SnMoS3Se (C2/m)
functional: r²SCAN+D3(BJ)
N(E) within ~0.4 eV of EF: 0.407 states/eV per atom

C8H6N2O2Te4 (P-1), at 1.5 GPa
functional: HSE06+D3(BJ)
mean atomic volume: 12.5 Å³/atom

C2H6Mg (P21/c)
functional: r²SCAN+D3(BJ)
density ρ: 1.212 g/cm^3
⟨dNN⟩: 1.211 angstrom
a-axis length: 3.826 angstrom
unit-cell edge length b: 6.240 angstrom
lattice angle β of the conventional cell: 120.6 degrees
average distance from the Mg site to its 2 nearest neighbors: 2.150 angstrom

Ba4Au2SbP (P2/m)
functional: PET-OMat-S+D3(BJ) (machine-learned potential)
Hill shear modulus: 12.83 GPa
aggregate Young's modulus Y (VRH): 32.58 GPa
VRH Poisson's ratio: 0.270
longitudinal sound velocity vl (polycrystalline): 2.608 km/s
vt (polycrystal): 1.464 km/s
Debye temperature from elastic constants: 144.3 K

SnMoS4 (Cm), on the lattice of SnMoSe4
functional: rev-vdW-DF2
remark: doubtful: the average over energy may be far from the value at the Fermi level itself, and can even change the other way
N(E) within ~0.2 eV of EF: 0.437 states/eV per atom

MgO (magnesium monoxide) (R3m)
functional: DFT-r2SCAN
density ρ: 2.836 g/cm^3
⟨dNN⟩: 1.970 angstrom
a-axis length: 3.252 angstrom
average distance from the Mg site to its 4 nearest neighbors: 1.972 angstrom
expt.: MgO (periclase, Fm-3m): density 3.58 g/cm³ (298 K)

CsRb3Gd4O8 (R-3m)
functional: DFT-HSE06
lowest optical phonon frequency at Γ (imaginary shown as negative): 57.53 cm-1

Ag2MgGeS2Se2 (Fmm2)
functional: SevenNet-0 (machine-learned potential)
lowest optical phonon frequency at Γ (imaginary shown as negative): 39.98 cm-1

LiBa4TaNb2O12 (I4/mmm)
functional: DFT-HSE06
formation enthalpy: -3.01 eV atom⁻¹

YLuBi2 intermetallic (P4/mmm)
functional: DFT-PBEsol
elastic stiffness coefficient c33: 148.2 GPa
elastic stiffness coefficient c44: 21.94 GPa
VRH Poisson's ratio: 0.258
longitudinal sound velocity vl (polycrystalline): 3.337 km/s
vt (polycrystal): 1.905 km/s
Debye temperature from elastic constants: 203.8 K

SnS2 (stannic sulfide) (P-6m2)
functional: rev-vdW-DF2
mean atomic volume: 23.4 Å³/atom

Sc2PdZn intermetallic (Fm-3m)
functional: DFT (LDA)
remark: doubtful: differences from other cells or methods may come from unequal k-meshes, smearings or other settings; without LO-TO splitting
top zone-centre optical mode: 242 cm-1